Calculated properties

When the etch step *NbBr3 + *Br → NbBr4(g) (the Nb is an adatom, and takes Br from the terrace) on (110) surface of niobium carrying 3.3 Br per nm² on the terrace (1.23 nm² surface cell) is calculated with rev-vdW-DF2//r2SCAN+rVV10 (remark: not checked against measurements; a higher saddle may lie on the way; other bonds change too), the forward activation energy is 0.53 eV and the reverse barrier from the adsorbed products is 0.21 eV. When the etch step (*Ge)2GeCl2 + HCl(g) → (*Ge)GeCl3 + *GeH (HCl breaking the Ge-Ge back bond; once the site has reacted with 1 Cl2) on 2×1-reconstructed Si0.5Ge0.5(100) surface, one Cl per dimer atom (at a site where one Ge atom starts bonded to Cl at 2.14, Cl at 2.25, Ge at 2.43, Ge at 2.53 Å, 1.22 nm² cell) is calculated with HSE06-D3(BJ)//r2SCAN+rVV10 with a ωB97M-V cluster correction (remark: r2SCAN+rVV10 missed its lab check on barriers; includes the strain of a crowded layer; one random arrangement of the alloy), the energy barrier from the adsorbed state is 1.41 eV, the apparent activation barrier relative to the separated reactants is 1.15 eV and the activation barrier in the reverse direction is 1.91 eV. We ran RPBE//r2SCAN+rVV10 on the reaction O-H* + (O)2Hf(NEtMe)2* → (O)3Hf(NEtMe)* + HNEtMe (later ligand exchange; following O-H* + Hf(NEtMe)4 → O-Hf(NEtMe)3* + HNEtMe and then O-H* + O-Hf(NEtMe)3* → (O)2Hf(NEtMe)2* + HNEtMe; the grafted Hf is bonded to three O of the surface) on hydroxylated m-HfO2(-111) with 2.3 terminal and 2.3 bridging OH groups per nm² (1.31 nm² surface cell) (remark: r2SCAN+rVV10 missed its lab check on barriers; a lower path may exist) and found that its activation energy barrier (E_a) is 0.80 eV, its reverse barrier from the adsorbed products is 0.47 eV and its effective energy barrier including the desorption step (largest climb from any state to any later state) is 1.28 eV. We ran rev-vdW-DF2//r2SCAN+rVV10 on the etch step (*O)2(*SiH)SiH + HCl(g) → (*O)2SiHCl + *SiH2 (HCl breaking the Si-Si dimer bond; O inserted in two of its back bonds) on Si(100)-(2×1), with one H on each dimer atom (1.18 nm² cell) (remark: r2SCAN+rVV10 missed its lab check on barriers) and found that its energy barrier from the adsorbed state is 1.12 eV, its apparent activation barrier relative to the separated reactants is 1.00 eV, its activation barrier in the reverse direction is 2.43 eV and its overall energy barrier (largest energy rise from any state to any later state) is 1.12 eV. We ran HSE06-D3(BJ)//r2SCAN+rVV10 with a CCSD(T) cluster correction on the etch step (*O)3SiF + HBr(g) → (*O)2SiBrF + *OH (HBr breaking the Si-O back bond) on OH-terminated amorphous SiO2 (4.1 OH nm⁻²) (site: Si, initial bonds: F 1.56 Å, O 1.61 Å, O 1.62 Å, O 1.63 Å, bond broken: 1.63 Å, cell area: 1.45 nm²) (remark: r2SCAN+rVV10 missed its lab check on barriers; one patch of a glass that a learned potential made; one site of one small amorphous model; the surface is metastable, as it has a lower form) and found that its activation energy E_a with respect to the adsorbed reactant state is 1.49 eV, its transition state energy E_TS referenced to the free reactants is 0.92 eV and its backward activation energy E_a,b is 1.70 eV. We ran r2SCAN+rVV10 on the reaction Mo(CO)6 → Mo(CO)6* (between the inhibitors) at a full inhibitor layer of butylamine (bound by BuNH2 → C4H10N* + ½ H2; 5.9 per nm²), less one molecule per cell, on pristine Mo(110) (1.54 nm² supercell) (remark: not checked against measurements; its electronic state is in doubt; the top may be a constrained point on the way into the layer) and found that its reaction barrier from the adsorbed state is 1.58 eV. When the reaction N-H* + HfCl4 → N-HfCl3* + HCl on amorphous Si3N4 with 4.3 NH2 and 4.3 NH per nm² (1.16 nm² cell) is calculated with HSE06-D3(BJ)//r2SCAN+rVV10 (remark: r2SCAN+rVV10 missed its lab check on barriers; its edge-sharing tetrahedra may be unusually reactive; one patch of a glass that a learned potential made; the slab has a lower form), the reaction barrier from the adsorbed state is 0.85 eV and the ΔE_TS (vs. separated reactants) is -1.50 eV. We ran r2SCAN+rVV10 on the reaction N-H* + HfCp(NMe2)3 → N-Hf(C5H5)(NMe2)2* + HNMe2 (HfCp(NMe2)3 = (cyclopentadienyl)tris(dimethylamido)hafnium) on AlN(0001) with three NH2 and one NH3 per four surface Al atoms (1.00 nm² supercell) (remark: this method missed its lab check on barriers; the polar slab has an unscreened field; the product isn't quite the equation's) and found that its reaction barrier from the adsorbed state is 2.22 eV and its ΔE_TS (vs. separated reactants) is 1.43 eV.